Calculated properties

Task: estimate the MACE-MPA-0 (machine-learned potential) result for beta-cristobalite silica [I-42d].
Answer: formation enthalpy -2.98 eV per atom
In experiments on SiO2 (alpha quartz, P3121), the formation enthalpy is -910.94 kJ/mol.

Task: estimate the SCAN result for gold (Au).
Answer: DOS near EF (about ±0.4 eV) 0.309 states/eV per atom